1. the gas-phase dissociation BMe(NH2)2⁺ → B(NH2)2⁺ + CH3: ωB97M-V//ωB97X-D3(BJ) (remark: not checked against measurements) ΔE of dissociation at 0 K 1.09 eV
2. S at the coincidence interface of Cu(111) with N-terminated WC-type TaN(0001), one solute atom per 0.66 nm², matched at 4:3 surface cells, rotated by 30°, TaN strained by -0.6% and -0.6%: RPBE (remark: the same calculation in r2SCAN missed its lab check; an idealized interface, with no sites tried inside the TaN; the fracture surfaces are metastable) Rice-Wang ΔW$_{sep}$ per solute, solute retained on the cleaved TaN surface (< 0 embrittling) -2.35 eV
3. AlN(0001)-2x2 (clean, with Al adatoms), reaction H2O(g) → OH* + H* (dissociative adsorption; OH goes to the Al rest atom and H to the Al adatom) at an adatom and the nearest rest atom (bare Al and bare Al), periodic cell with a 1.00 nm² cross section: rev-vdW-DF2//r²SCAN+rVV10 (remark: not checked against measurements) binding energy of the reactant to the surface (negative if bound) -1.67 eV, reaction energy relative to the separated reactants -2.57 eV
4. alpha-gallium mononitride, B-for-Ga substitution paired with a P-for-N substitution (B$_{Ga}$–P$_{N}$), charge 0, atom: P with 1 B at 1.96 Å and 3 Ga at 2.23 Å, part of the defect: r²SCAN ΔSCF (remark: such values missed their lab check, which had only other elements) P 2p core-level binding energy shift relative to substitutional P on the Ga site in charge state +2 -6.04 eV, initial-state P 2p binding-energy shift with respect to the P_Ga defect with charge +2 -5.59 eV, final-state contribution to the P 2p core-level shift relative to P on the Ga site in charge state +2 -0.45 eV
5. gas-phase reaction RuCp(dmpd) + NH3 → Ru(dmpd)(NH2) + CpH, dmpd: 2,4-dimethylpentadienyl: ωB97M(2)//PBE0-D3(BJ) (remark: not checked against measurements; the saddle lies below the separated products; the barrier from the reactants' complex may be much higher) single-step enthalpy of the transition state relative to separated reactants at 298 K 196.6 kJ mol⁻¹
6. α-Al2O3 in R-3c, Ge on Al's site next to interstitial H, charge +1, spin 1/2, about C1 symmetry: DFT-HSE06 (remark: this charge is never the stable one) total aluminum spin population 0.02 electrons, total germanium spin population 0.42 electrons, total hydrogen spin population 0.01 electrons, total oxygen spin population 0.55 electrons
7. quartz (silicon(IV) oxide) in #154, Mg-for-Si substitution paired with a N-for-O substitution (Mg$_{Si}$–N$_{O}$), charge +1, spin 1, about C1 symmetry, nucleus: N with 1 O at 1.25 Å and 1 Si at 1.93 Å, part of the defect and with the most spin: r²SCAN on HSE06 geometries ¹⁴N nuclear quadrupole coupling constant 3.06 MHz, atomic spin population (Voronoi partitioning) 1.359 electrons
8. bare amorphous InGaZnO4, etch step CH3F(g) → CH3 (on 1 O) + F (on 1 In and 1 Zn) (CH3F breaking its C-F bond), 1.16 nm² cell: transition-state theory on RPBE//r²SCAN+rVV10 (remark: not checked against measurements; one patch of a glass that a learned potential made) lg(r/s⁻¹) per free surface site at 25 °C, starting from the gas at a pressure of 1 Torr -27.5, lg(r/s⁻¹) per free surface site at 250 °C, starting from the gas at a pressure of 1 Torr -15.0, lg(r/s⁻¹) per free surface site at 600 °C, starting from the gas at a pressure of 1 Torr -8.1, log10 of the unimolecular rate constant in s⁻¹ at 25 °C, adsorbed state to transition state -20.6, log10 of the unimolecular rate constant in s⁻¹ at 250 °C, adsorbed state to transition state -6.7
9. ZnTe in F-43m, W on Zn's site: r²SCAN+rVV10 (remark: this charge state isn't settled) Bader charge of the W atom in charge state +1 0.83 e, Bader charge of the W atom in charge state 0 0.66 e
10. adsorbed SiF$_3$I on Si-terminated C54-TiSi$_2$(111): rev-vdW-DF2 F–Si bond distance in the adsorbate 1.58 Å, Si–I bond distance in the adsorbate 2.40 Å
11. the reaction Ir(acac)3* → Ir(CH3C(O)CC(CH3)O)(acac)2* + H* on Ir(111) precovered with 5.0 O per nm², 1.61 nm² cell, acac: acetylacetonate: harmonic transition-state theory on rev-vdW-DF2 (remark: this method missed its lab check on clean surfaces' barriers; may be too fast, as any rise to the separated fragments isn't counted) log10 of the forward rate coefficient in s⁻¹ at 200 °C 7.3, log10 of the forward rate coefficient in s⁻¹ at 300 °C 8.3, log10 of the forward rate coefficient in s⁻¹ at 400 °C 9.0
12. monoclinic hafnium(IV) oxide in #14, Si-for-Hf substitution (Si$_{Hf}$), C1 geometry, q = 0: DFT-r2SCAN mean separation of the defect's silicon atom from 3 neighbouring oxygen atoms 1.669 Å, net integrated spin magnetization 0 Bohr magnetons
13. Ti single atom on suspended monolayer h-BN with a single V_B defect: r²SCAN+rVV10 (remark: this method missed its lab check) binding strength at the deepest site, measured from the isolated atom (positive if bound) 11.43 eV, penetration transition-state energy vs. free atom -10.15 eV, energy of the Ti atom at its global minimum site, bulk Ti as reference -6.56 eV, energy at the through-sheet saddle point with respect to bulk titanium -5.28 eV, energy relative to an adatom on the pristine sheet at its deepest site -10.60 eV, energy change from an adatom on the pristine sheet to the transition state for crossing the sheet -9.32 eV
14. Si(100)-(2×1), with one NH2 and one H on each dimer, and every NH2 on the same side of the row, surface N atom (bonded to 2 H and Si, and to Hf of the adsorbate; 0.1 Å below the adsorbate-free surface's top heavy atom) beside the adsorbed product of the step N-H* + Hf(NEtMe)4 → N-Hf(NEtMe)3* + HNEtMe, coverage 0.85 per nm²: r²SCAN on r²SCAN+rVV10 geometries (remark: the product may have lower forms) atoms-in-molecules (AIM) charge on N in the ground state -1.60 e, N Bader charge (core-hole state, incl. hole charge) -1.43 e
15. the gas-phase dissociative electron attachment e⁻ + SiFCl2I → SiCl2I + F⁻: CCSD(T)//ωB97X-D3(BJ) (remark: not checked against measurements) thermochemical threshold E$_{th}$(0 K) 3.15 eV
16. polar orthorhombic (Pca21) HfO$_2$ with La on 6.25% of the cation sites and compensating vacancies on 1.56% of the O sites, ε$_{biax}$ = -1%, (001) film, one Hf$_{30}$La$_2$O$_{63}$ SQS, monodomain, axes: 1 long, 3 along P (P = 0 in fluorite): DFT (LDA) (remark: not checked against measurements) elastic stiffness coefficient c44 (Voigt notation) 92 GPa, elastic stiffness coefficient c55 (Voigt notation) 93 GPa, elastic stiffness coefficient c66 (Voigt notation) 130 GPa